First-principles data

## Sm5Pt2Sb (space group I4/mcm)
r²SCAN results
theoretical density: 9.71 g/cm^3
decomposition energy (negative if stable): 16 meV atom⁻¹
Fermi-level density of states: 0.79 per eV per atom

## Mg₁₁RuW₁₂O₄₈ (space group P2)
r2SCANh results
computed VBM–CBM gap: 0.8 eV

## Sr₃Y₈GeF₃₂ (space group Pm)
r2SCAN0 results
computed VBM–CBM gap: 8.6 eV

## Ca₂TiO₄ (space group I4/mmm)
HSE06 results
computed VBM–CBM gap: 3.5 eV

## Nb₁₈N₁₉ (space group Pmm2)
r²SCAN results
bulk modulus K: 313 GPa

## (310)-oriented CsPt₄Si₄ surface (space group I4/m)
r²SCAN results
E_surf: 0.8 J m⁻²

## HgCd₃Te₂Se₂ (space group Pmn2₁)
r2SCAN+rVV10 results
ΔH_f: -0.5 eV atom⁻¹

## Co3Si (space group Pmmm), (001) surface, slab: large
r²SCAN results
N adsorption energy (r2SCAN): -0.85 eV
O adsorption energy (r2SCAN): -0.25 eV
r2SCAN adsorption energy of N relative to that of O: -0.59 eV

## Ga₂S₃ (space group P2₁)
r2SCAN+rVV10 results
theoretical density: 3.20 g/cm^3
decomposition energy (negative if stable): 26 meV atom⁻¹
cohesive energy: 3.85 eV atom⁻¹
experiment: Ga2S3 (Cc): density = 3.7 g/cm³, cohesive energy = 3.92 eV per atom (heats of formation)

## (0001)-oriented SiB₆CP₆ surface (space group R3m)
r2SCAN+rVV10 results
remark: may be polar
E_surf: 2.6 J m⁻²

## LuFeC₂ (space group Amm2)
GGA-PBEsol results
shear modulus of elasticity: 97 GPa
Young's modulus: 248 GPa

## LaInN₂ (space group R3̄m)
r²SCAN results
atomic volume: 15 Å^3/atom

## Pr₃SbSe₃ (space group C2)
r2SCAN+rVV10 results
remark: 4f moments left out
net spin moment: 0.0 μB per atom

## NbCuAlSi (space group Pmmm), (111) surface
r²SCAN results
electron work function: 4.6 eV

## CsCuHfSe₃ (space group Pnma)
r2SCAN+rVV10 results
atomic volume: 27 Å^3/atom

## (010)-oriented La₂RuCu₂ surface (space group Cmcm)
RPBE results
DFT-RPBE adsorption energy E_ad of molecularly adsorbed N₂: -0.59 eV

## CoInGaO4 (space group P2/m), (001) surface
r²SCAN results
E_surf: 0.6 J m⁻²

## Zr₂AsN₂ (space group P3̄m1)
a learned potential, harmonic, on a structure that the potential relaxed and DFT didn't results
frequency of the softest zone-centre optic mode with a machine-learning interatomic potential (negative when imaginary): 125 cm⁻¹
MLIP highest zone-center phonon frequency without the non-analytical correction: 608 cm⁻¹
lowest cell-doubling zone-boundary phonon frequency (MLIP, imaginary modes shown as negative): 68 cm⁻¹
largest imaginary phonon frequency from a machine-learning potential (given as negative, 0 if none): 0 cm⁻¹
phonon ω_max (MLIP): 706 cm⁻¹
MLIP-predicted mean phonon wavenumber: 320 cm⁻¹

## Cs₃Bi₇O₉Te₃ (space group P3̄), neutral Bi monovacancy (VBi), Bi-rich
r²SCAN results
E_f: 1.5 eV

## NaSc₈TaW₃C₉F₆ (space group Cm)
r²SCAN results
bulk modulus K: 87 GPa

## KHfO(AsO4) (space group Pna21)
r²SCAN results
bulk modulus K: 64 GPa

## Mn₃Nb₇O₁₄ (space group Cmcm), neutral O monovacancy (VO)
r²SCAN results
vacancy-induced change in total magnetic moment: 0.01 μ_B

## Cu₃Pa₇O₁₉ (space group P6₃/m)
r²SCAN results
shear modulus of elasticity: 46 GPa
Young's modulus: 124 GPa

## (0001)-oriented LaHI₂ surface (space group P6₃/mmc)
r2SCAN+rVV10 results
ionization energy: 6.7 eV